## ScIn2P2As in P-6m2
PBE+D3(BJ) results
V/N: 27.2 Å³/atom

## tetragonal platinous sulfide
MACE-MPA-0 (machine-learned potential) results
lowest optical-branch frequency at the BZ center (negative for an imaginary mode): 89.86 cm⁻¹